DFT results

HSE06 run on (11-20) rhombohedral ordered In0.75Ga0.25Te surface (R-3m, #166), 8.6 Å thick film finished: work function = 4.6 eV
SG4 run on (100) tetragonal ordered Ta0.5Nb2.5W surface (I4/mmm, #139), 11.4 Å thick film finished: work function = 4.5 eV
GGA-PBEsol run on ZrSnTeS3, isolated sheet (remark: doubtful) finished: work function = 5.6 eV
LDA run on VNiGe (P21/m), (110) surface, 11.3 Å film finished: work function = 4.3 eV
HSE06 run on Ba2Pd6GeAs (R-3m), (11-20) surface, 6.7 Å film finished: work function = 3.7 eV
r²SCAN run on (001) monoclinic HfTi4C2N3 surface (C2/m, #12), 9.7 Å thick film finished: work function = 3.7 eV
GGA-PBEsol run on LaPd4Ge2 (P42/mnm), (001) surface, 9.8 Å film finished: work function = 4.0 eV
rVV10 run on monoclinic TiSnSSe3 (Cm, #8), isolated sheet, 1L (remark: doubtful) finished: work function = 5.9 eV